Simulation summary

## Ag8 O7 in I-4m2
r²SCAN results
energy of formation: -0.09 eV per atom

## Cs4 Np2 O9 Rb2 in Cmmm
r²SCAN results
energy of formation: -2.41 eV per atom

## Bi1 Lu1 O8 P2 in I-4m2
HSE06 results
calculated band gap: 6.27 eV

## Br3 Mg2 Mn1 P1 in P-3m1
r2SCAN+rVV10 results
largest atomic moment: 3.48 μB
lead of parallel spins over the best other order: -356 meV per magnetic atom